Computed values

We ran revTPSS on L12 Cu3Ag (Pm-3m) and found that its total magnetic moment per atom is 0.00 Bohr magnetons per atom.
When Al2Ge2O7 (P-31m) is calculated with r²SCAN, the total magnetic moment per atom is 0.00 Bohr magnetons per atom.
When orthorhombic Gd3VO6 (Cmc21) is calculated with r²SCAN, the total magnetic moment per atom is 0.00 Bohr magnetons per atom.
We ran PBEsol on tetragonal Ti4FeSb2 (I4/mcm) (remark: the magnetic order is undecided) and found that its total magnetic moment per atom is 0.08 Bohr magnetons per atom.